Simulation summary

rhombohedral CsNa2PuCl6 (space group R3) was studied in r2SCAN+rVV10, where its minimum Na–Cl interatomic distance equals 2.73 angstrom, its minimum Pu–Cl interatomic distance equals 2.73 angstrom and its minimum Cs–Cl interatomic distance equals 3.35 angstrom.